Simulation summary

* Ir4YCaB4 (space group F222, no. 22): r²SCAN calculated E_gap 0.00 eV
* Li7Fe2O2Cl8 (space group R-3m): r²SCAN+U+rVV10 net magnetic moment μ 0.00 μB/atom